First-principles data

## Cr1 Se1 Te1 [P3m1, trigonal], two-dimensional crystal, 3-layer
rev-vdW-DF2 results
net magnetic moment: 0.78 μB per atom

## L12 Pt3Mn [Pm-3m], (111) surface, 9.1 Å film
r2SCAN meta-GGA results
net magnetic moment: 1.20 μB per atom

## ordered MnGa0.5Al0.5 [Pmmm, orthorhombic]
DFT (PBE) results
net magnetic moment: 1.21 μB per atom

## Co1 Cu2 Mn4 Ni1 Sb4 [I-42m, tetragonal]
MS2 results
net magnetic moment: 1.42 μB per atom

## Cr1 Ge1 Te3, two-dimensional crystal
RPBE results
net magnetic moment: 0.60 μB per atom

## CuNi3 [Pm-3m]
LAK results
net magnetic moment: 0.47 μB per atom

## Co3 Ti1, slab model of the (111) surface, thickness ≈ 8 Å
DFT (PBEsol) results
net magnetic moment: 0.73 μB per atom

## MnPSe3, sheet
DFT (PBE) results
net magnetic moment: 0.90 μB per atom

## antiperovskite tetracobalt nitride
DFT (PBE) results
net magnetic moment: 1.26 μB per atom

## NiCuO4 [Imma], (110) surface, 7.9 Å film
r2SCAN meta-GGA results
net magnetic moment: 0.15 μB per atom

## Co1 Fe2 Ni1 [Pmmm, orthorhombic], (110) face, 8.1 Å thick film
DFT-LDA results
net magnetic moment: 1.85 μB per atom

## CsCl-type iron rhodium, (110) face, 8.5 Å thick film
DFT (PBE) results
net magnetic moment: 2.12 μB per atom

## Ni1 Pd1 [R-3m, rhombohedral]
DFT (PBE) results
net magnetic moment: 0.50 μB per atom

## Te4 Ti1 V1 [P2/m, monoclinic], two-dimensional crystal, 2-layer
DFT-LDA results
net magnetic moment: 0.15 μB per atom

## MnTe2, (001) film, about 8 Å thick, with Cr for the outermost Mn
DFT (PBE) results
net magnetic moment: 0.80 μB per atom

## As2 Co1 Li2 Mn1 [P-4m2, tetragonal], (001) face, 6.2 Å thick film
DFT (PBE) results
remark: doubtful
net magnetic moment: 0.22 μB per atom

## Au2 Ni3 [R-3m, rhombohedral], (10-11) face, 9.4 Å thick film
DFT (PBE) results
net magnetic moment: 0.35 μB per atom

## Co [Fm-3m]
DFT-LDA results
net magnetic moment: 1.51 μB per atom
measured: saturation moment per atom 1.7 μB (fcc, bulk phase value)

## bismuth chromite (BiCrO3) [R32, rhombohedral]
HSE03 results
net magnetic moment: 0.60 μB per atom
measured: BiCrO3 (C2/c): saturation moment per atom 0.01 μB (in a saturating field, approximate weak net moment of antiferromagnet, below 120 K)

## Co1 Fe1 P1 [Pnma, orthorhombic]
r2SCAN meta-GGA results
net magnetic moment: 0.71 μB per atom

## Cu1 Ni1 [C2/m, monoclinic], (110) face, 7.1 Å thick film
DFT (PBEsol) results
net magnetic moment: 0.22 μB per atom

## Co2 Fe1 [P-3m1, trigonal], (0001) face, 18.5 Å thick film
rSCAN results
net magnetic moment: 2.15 μB per atom

## B20 MnSi [P213], (001) surface, 8.9 Å film
DFT-LDA results
net magnetic moment: 0.71 μB per atom

## gadolinium(III) nitride (GdN) [Fm-3m, cubic], (110) face, 5.2 Å thick film
DFT (PBEsol) results
net magnetic moment: 3.50 μB per atom